First-principles data

According to rev-vdW-DF2, adsorbed H atom on the bare (111) surface of platinum (0.94/nm² coverage) has a d_min(H_ads-Pt_surf) of 1.87 Å.